At the DFT (r2SCAN) level, the V_Al–O complex in Al2Cu (space group I4/mcm, tetragonal) (O coordinated by 3 Al) (remark: not checked against measurements) shows an interstitial O–vacancy binding energy without zero-point correction (positive = attractive) of 0.29 eV and an interstitial O–vacancy binding energy including zero-point energy (positive = attractive) of 0.28 eV. At the r2SCAN + transition-state theory level, H interstitial in amorphous In-Zn-O (In:Zn = 5:1) (sample-averaged value) (remark: a learned potential made the glass; the activation energy is too high, to judge by measurements) shows an activation energy for defect diffusion (charge +1, 100–400 °C) of 1.15 eV. At the ωB97X-D3(BJ) level, gaseous GaMe3(PMe3)⁺ (doublet, cation of: trimethyl(trimethylphosphine)gallium) shows a highest Hirshfeld-integrated spin density on a single methyl ligand of 0.78 and a spin population on PMe₃ (Hirshfeld) of 0.02. At the r2SCAN+rVV10 level, a rearranged form of bare monoclinic HfO2(001), after adsorbing 0.9 HBr per nm² (1.05 nm² cell) shows a mean Bader charge of added Br bonded to 2 Hf of -0.68 e and an average Br-Hf distance for added Br with 2 bonded Hf neighbors of 2.787 Å. At the hybrid DFT (HSE06) level, a-InGaZnO (In:Ga:Zn = 4:1:1) with one O atom replaced by F (where the host O had one 1.96 Å bond to Zn and three bonds to In of 2.09, 2.14 and 2.20 Å) (remark: a learned potential made the glass; not checked against measurements; one site in one model; in a larger cell the conduction band may take its electrons) shows a transition level ε(1+/1-) measured down from the CBM of -1.43 eV. According to rev-vdW-DF2, the band of the bend of GeH bonded to Ge and two Si (2 modes per cell) at the reacting site before the step Cl* + H* → HCl(g) (at two bonded surface atoms (Ge-Cl and Ge-H)) on otherwise H-covered Si(110) (1.3 nm² cell) (remark: not checked against measurements) has an absolute IR intensity A per cell (E-field perpendicular to the surface) of 1.2 km/mol. According to DFT (r2SCAN), CdTe (space group F-43m, cubic) (under (111)[1-10] shear, all other stress components relaxed) (remark: this method missed its lab check) has an ideal shear strength (first maximum of the true stress) of 2.19 GPa and a theoretical strength as a fraction of the shear modulus (τ_th/μ) of 0.208. At the CCSD(T)//PBE0-D3(BJ) level, the gas-phase reaction HBr → Br + H (remark: not checked against measurements) shows a 298 K enthalpy of reaction of 361.8 kJ/mol. At the ωB97M-V//r2SCAN+rVV10 level, the reaction Zn(tfac)* + F* + Htfac(g) → Zn(tfac)2* + HF(g) (tfac = trifluoroacetylacetonate) at a top Zn atom (originally bonded to 4 F and 1 O) on fluorinated wz-ZnO(10-10), 11.9 F nm⁻² (periodic surface cell, 1.34 nm² in area) (remark: not checked against measurements; the surface is metastable, as it has a lower form) shows a ligand uptake energy (negative = exothermic) of -0.61 eV. According to ωB97M-V/C-PCM//B3LYP-D4, the solution-phase reaction CH3C(O)OOH + SiH4 → CH3COOH + SiH3(OH) (solvent: water) (in pure water, 1 M undissociated molecules, continuum solvation only) (remark: checked against only a few measurements) has a G(products) − G(reactants) at 25 °C of -411.5 kJ/mol. According to optB86b-vdW on r2SCAN geometries, vacancy-mediated migration of Ag in Si2W (space group I4/mmm, tetragonal) (replacing silicon, with a silicon-site vacancy as its partner) (remark: not checked against measurements; may not be converged with the cell's size) has a binding energy of the solute–vacancy pair (positive values mean binding) of -0.27 eV. At the r2SCAN+rVV10 level, the reaction Si-O + H2O → Si-OH + H-O of one molecule with one Si-O bond in amorphous silicon oxycarbide with 9% C and no H (modelled as Si42C10O64) (at one 1.67 Å bond picked for a low transition state, with the attacked Si bonded to 4 O, and the leaving O to 2 Si at an angle of 133° to the bond) (remark: this method missed its lab check on reaction energies; the glass is a bond-switching model) shows an E(product) − E(empty glass) − E(free molecule) of -1.63 eV.